Crystal & Space group & Case & Method & Remark & Result \\
\hline
4H-SiC & P6$_{3}$mc, No. 186 & carbon self-interstitial (C$_\text{i}$), most stable geometry for each charge state & DD-r2SCAN & not checked against measurements & minimum principal component of the elastic dipole tensor, charge state +1, Fermi level at the valence band maximum (positive for expansion) 7.7 eV; middle eigenvalue of the elastic dipole tensor, charge state +1, E$_{F}$ at the valence band maximum (positive for lattice expansion) 17.1 eV; largest elastic dipole eigenvalue at charge +1, Fermi energy at the valence-band maximum (positive if the lattice expands) 27.2 eV \\
monoclinic HfO$_{2}$ & - & hydrogen-hydrogen pair (H$_\text{i}$–H$_\text{i}$), most stable geometry for each charge state & r2SCAN & not checked against measurements & algebraically smallest eigenvalue of P$_{ij}$, the elastic dipole tensor, in the 0 charge state (positive if the crystal expands) 3.6 eV; intermediate eigenvalue of the elastic dipole tensor in charge state 0 (positive for lattice expansion) 4.6 eV; largest principal value of the elastic dipole tensor in charge state 0 (positive for lattice expansion) 7.2 eV \\
MnP-type NiSi & Pnma, No. 62 & substitutional iridium impurity at the nickel site (Ir$_\text{Ni}$) & RPBE & not checked against measurements & lowest eigenvalue of the elastic dipole tensor (positive for lattice expansion) 4.5 eV; second-largest principal component of the elastic dipole tensor (positive if the defect expands the lattice) 5.2 eV; maximum eigenvalue of the elastic dipole tensor P$_{ij}$ (positive = expansive) 6.5 eV \\
wurtzite AlN & - & aluminum–nitrogen divacancy (Vac$_\text{Al}$–Vac$_\text{N}$), most stable geometry for each charge state & r2SCAN & not checked against measurements & algebraically smallest eigenvalue of P$_{ij}$, the elastic dipole tensor, in the 0 charge state (positive if the crystal expands) 6.8 eV; intermediate eigenvalue of the elastic dipole tensor in charge state 0 (positive for lattice expansion) 11.4 eV; largest principal value of the elastic dipole tensor in charge state 0 (positive for lattice expansion) 14.2 eV \\
diamond cubic Si & Fd-3m & interstitial Li next to interstitial O, in its lowest form at each charge & r2SCAN & - & minimum principal component of the elastic dipole tensor, charge state +1, Fermi level at the valence band maximum (positive for expansion) 5.8 eV; middle eigenvalue of the elastic dipole tensor, charge state +1, E$_{F}$ at the valence band maximum (positive for lattice expansion) 6.1 eV; largest elastic dipole eigenvalue at charge +1, Fermi energy at the valence-band maximum (positive if the lattice expands) 20.2 eV \\
α-quartz SiO$_{2}$ & P3$_{2}$21, No. 154 & substitutional selenium impurity at the oxygen site (Se$_\text{O}$), most stable geometry for each charge state & HSE06 & the supercell may bias an open shell's anisotropy; not checked against measurements & minimum principal component of the elastic dipole tensor, charge state +1, Fermi level at the valence band maximum (positive for expansion) 0.1 eV; middle eigenvalue of the elastic dipole tensor, charge state +1, E$_{F}$ at the valence band maximum (positive for lattice expansion) 2.3 eV; largest elastic dipole eigenvalue at charge +1, Fermi energy at the valence-band maximum (positive if the lattice expands) 9.3 eV \\
monoclinic Ga$_{2}$O$_{3}$ & - & lithium-lithium pair (Li$_\text{Ga}$–Li$_\text{i}$), most stable geometry for each charge state & HSE06 & not checked against measurements & minimum principal component of the elastic dipole tensor, charge state -1, Fermi level at the valence band maximum (positive for expansion) 2.3 eV; middle eigenvalue of the elastic dipole tensor, charge state -1, E$_{F}$ at the valence band maximum (positive for lattice expansion) 6.4 eV; largest elastic dipole eigenvalue at charge -1, Fermi energy at the valence-band maximum (positive if the lattice expands) 12.4 eV \\
β-Si$_{3}$N$_{4}$ & P6$_{3}$/m, No. 176 & magnesium-oxygen pair (Mg$_\text{Si}$–O$_\text{i}$), most stable geometry for each charge state & r2SCAN & the supercell may bias an open shell's anisotropy; not checked against measurements & minimum principal component of the elastic dipole tensor, charge state -1, Fermi level at the valence band maximum (positive for expansion) 15.3 eV; middle eigenvalue of the elastic dipole tensor, charge state -1, E$_{F}$ at the valence band maximum (positive for lattice expansion) 19.1 eV; largest elastic dipole eigenvalue at charge -1, Fermi energy at the valence-band maximum (positive if the lattice expands) 23.2 eV \\
diamond (C) & - & silicon-hydrogen pair (Si$_\text{C}$–H$_\text{i}$), most stable geometry for each charge state & HSE06 & - & minimum principal component of the elastic dipole tensor, charge state +1, Fermi level at the valence band maximum (positive for expansion) 30.9 eV; middle eigenvalue of the elastic dipole tensor, charge state +1, E$_{F}$ at the valence band maximum (positive for lattice expansion) 31.5 eV; largest elastic dipole eigenvalue at charge +1, Fermi energy at the valence-band maximum (positive if the lattice expands) 49.4 eV \\
wurtzite GaN & P63mc & vacancy of Ga next to a vacancy of N, in its lowest form at each charge & DD-r2SCAN & not checked against measurements & minimum principal component of the elastic dipole tensor, charge state -2, Fermi level at the valence band maximum (positive for expansion) -5.5 eV; middle eigenvalue of the elastic dipole tensor, charge state -2, E$_{F}$ at the valence band maximum (positive for lattice expansion) -5.5 eV; largest elastic dipole eigenvalue at charge -2, Fermi energy at the valence-band maximum (positive if the lattice expands) 2.7 eV \\
sapphire (Al$_{2}$O$_{3}$) & - & silicon-vacancy pair (Si$_\text{Al}$–Vac$_\text{Al}$), in the most stable geometry along its diffusion pathway & r2SCAN & not checked against measurements & minimum principal component of the elastic dipole tensor, charge state -2, Fermi level at the valence band maximum (positive for expansion) -1.8 eV; middle eigenvalue of the elastic dipole tensor, charge state -2, E$_{F}$ at the valence band maximum (positive for lattice expansion) 5.5 eV; largest elastic dipole eigenvalue at charge -2, Fermi energy at the valence-band maximum (positive if the lattice expands) 7.0 eV \\
wurtzite ZnO & P6$_{3}$mc, No. 186 & fluorine-lithium pair (F$_\text{O}$–Li$_\text{Zn}$), most stable geometry for each charge state & DD-r2SCAN & not checked against measurements & algebraically smallest eigenvalue of P$_{ij}$, the elastic dipole tensor, in the 0 charge state (positive if the crystal expands) -0.5 eV; intermediate eigenvalue of the elastic dipole tensor in charge state 0 (positive for lattice expansion) 0.0 eV; largest principal value of the elastic dipole tensor in charge state 0 (positive for lattice expansion) 0.8 eV \\